Calculated properties

formula & space group & system & method & remark & result \\
\hline
W3SeO12 & P4 & - & PET-OMat-S (machine-learned potential) & without LO-TO splitting & highest optical phonon frequency at Γ 1030 1/cm \\
V3ZnLi2O8 & P31c & - & PBE+U & - & maximum local spin moment 1.030 Bohr magnetons \\
Al2InAs2Sb & P3m1 & - & DFT-PBEsol & - & calculated minimum direct energy gap 0.282 eV \\
MoOS & F-43m & +5.4% shear, axes [001] and [110] & DFT-PBEsol & - & lowest ω_opt(Γ) (< 0 if imaginary) -145.6 1/cm \\
Ni2LaSi3 & P6/mmm & +0.8% (0001) biaxial strain & DFT-PBEsol & - & lattice strain perpendicular to the (0001) planes -0.541 % \\
cubic cesium lead trifluoride & Pm-3m & - & PW91 & - & effective mass of electrons 0.45 m0 \\
magnesium tin nitride & P3m1 & -2% (0001) biaxial strain & WC & without LO-TO splitting & highest optical phonon frequency at Γ 661 1/cm \\
ZnSnO3 & C2/m & +1% uniaxial strain along [010] & DFT-PBEsol & - & distance from oxygen to the furthest atom in its first coordination sphere 2.209 Å; strain averaged over the two transverse directions -0.322 % \\
Sn2Au3Pd & C2/m & -0.75% (001) biaxial strain & DFT-PBE & - & distance from palladium to the furthest atom in its first coordination sphere 3.443 Å; lattice strain perpendicular to the (001) planes 0.989 % \\
ordered MnS0.5Te0.5 & Pm & uniaxial strain ∥ [100]: -0.75% & DFT-PBEsol & doubtful & cell parameter a 6.478 Å \\
HfVTiO6 & P3m1 & - & CHGNet 0.3.0 (machine-learned potential) & - & mean atomic volume 9.9 Å³/atom \\
Al2NP & P3m1 & - & DFT (LDA) & - & mean atomic volume 14.7 Å³/atom \\
Co3RuSi4 & R3 & uniaxial strain ∥ [1-100]: -4.5% & DFT-PBEsol & - & D(E) averaged from about 0.2 eV below to about 0.2 eV above EF 0.606 states/eV per atom; spin polarization near EF -22.97 %; maximum local spin moment 0.235 Bohr magnetons; uniaxial stress (tension positive) -14.85 GPa \\
ordered Sn0.25Ge0.5Si0.25O2 & C2/m & +1% (001) biaxial strain & PBEsol+D3 & - & calculated electronic band gap 1.54 eV \\
Ta8Nb2C5 & C2/m & - & r2SCAN+rVV10 & - & mean atomic volume 13.8 Å³/atom \\
cobalt dibromide & - & two-dimensional structure & PET-OMat-S (machine-learned potential) & without LO-TO splitting & highest optical phonon frequency at Γ 190 1/cm \\